Calculated properties

At the TASK level, Sn on Zn's site with added H near the interface of amorphous Al2O3 on ZnO(11-20) (depth in ZnO = 2.3 Å, relative to interface 1) (remark: one site in one model; shallow levels aren't counted) shows a stable charge state q at EF = EV (ZnO) of 3 e and a stable defect charge state at EF = EC of ZnO of 1 e.